DFT results

DFT-HSE06 gives Zn2CdAl2 (space group I4/mmm) (remark: without LO-TO splitting) a top optical phonon of 307 cm-1.
DFT-PBEsol gives ScHOSe (space group P2_1/m) (same cell size and shape as YHOSe) a lowest optical phonon at the zone centre (negative if imaginary) of 79.51 cm⁻¹, a mean electronic relative permittivity of 6.914 and a long-wavelength refractive index (mean over directions) of 2.630.
DFT-PBEsol predicts that Ag2HgGeTe4 (space group I-4) (-0.75% biaxial strain in the (001) plane) (remark: without LO-TO splitting) has a top optical phonon of 208 cm-1.
DFT-r2SCAN predicts that B19 VPt ([010] axis strained uniaxially by -1.6%) has a longest distance from Pt to its first shell of neighbours of 2.790 Å and a mean transverse strain of 0.344 %.
PET-OMat-S (machine-learned potential) gives RuRh2Pt (space group I-4m2) (+0.5% uniaxial strain along [001]) a lowest optical phonon at the zone centre (negative if imaginary) of 145.9 cm⁻¹.
DFT-HSE06 gives Zr3TaC (space group Pm-3m) (on the lattice of Ti3TaC) a lowest optical phonon at the zone centre (negative if imaginary) of 185.6 cm⁻¹.
DFT-HSE06 predicts that Li2AuI (space group Fm-3m) has an energy of formation of -0.58 eV/atom.
DFT-PBEsol predicts that SrCa2As2 (space group P-3m1) has a bulk modulus of 40 GPa.
DFT-HSE06 predicts that Al5P3AsSb (space group R3m) has a volume of 22.6 Å³/atom.
Tersoff (force field) gives hexagonal-diamond Ge (space group P63/mmc) (+2.4% biaxial strain in the (0001) plane) an energy relative to the unstrained cell of 14.24 meV/atom and a mean in-plane stress, positive in tension of 4.029 GPa.
DFT-r2SCAN predicts that W2RuAg (space group Cmmm) has a phonon-limited resistivity at 300 K of 18.8 μΩ cm.
DD-RSH-CAM gives CaZnOTe (space group P63mc) (on the lattice of SrZnOTe) a calculated band gap of 2.77 eV.
PET-OMAD-S (machine-learned potential) predicts that VPtAl2 (space group P4/mmm) has an energy of formation of -0.58 eV/atom.
DFT-HSE06 predicts that MgZrN2 (space group I4_1/amd) has an energy of formation of -1.49 eV/atom.
DFT-r2SCAN predicts that V4SiS8 (space group F-43m) (remark: doubtful) has a lowest optical phonon at the zone centre (negative if imaginary) of -660.1 cm⁻¹.
DFT-HSE06 gives V4FeW3 (space group Im-3m) ([110], [001] shear strain component = +1.8%) a calculated band gap of 0.00 eV.
DFT-r2SCAN gives TiRh2NiB (space group P4/mmm) a density of states within about 0.2 eV of the Fermi level of 0.818 states/eV per atom, a spin polarisation near the Fermi level of 79.91 %, a largest spin moment on one atom of 0.714 μB, a Drude plasma energy (mean over directions) of 2.924 eV, a Drude plasma energy (in the basal plane) of 2.976 eV and a Drude plasma energy (along c) of 2.819 eV.
r²SCAN+rVV10 gives GaCl2I (space group C2/m) (at 3 GPa) a calculated smallest direct gap of 3.472 eV.
DFT-r2SCAN predicts that CdHg4S4Se (space group R3m) (remark: without LO-TO splitting) has a top optical phonon of 283 cm-1.
DFT-PBEsol predicts that ScBiSbInO6 (space group R3) has a transverse speed of sound in a polycrystal of 2.181 km/s and an elastic Debye temperature of 298.8 K.
DFT-PBEsol gives BaAu2InSn (space group I-4m2) (remark: without LO-TO splitting) a top optical phonon of 142 cm-1.
WC gives MgCu2GeTe3Se (space group Cm) (on the lattice of MgCu2SiTe3Se) (remark: doubtful: the gap is so narrow that the bands may be crossed or inverted) a calculated band gap of 0.13 eV.
DFT-HSE06 predicts that In3Ga2P4Sb (space group R3m) (+0.8% biaxial strain in the (0001) plane) has an energy relative to the unstrained cell of 1.374 meV/atom and a mean in-plane stress, positive in tension of 1.070 GPa.
GFN1-xTB (tight binding) gives PtS (space group P4_2/m) ([110] axis strained uniaxially by -4.5%) (remark: without LO-TO splitting) a top optical phonon of 373 cm-1.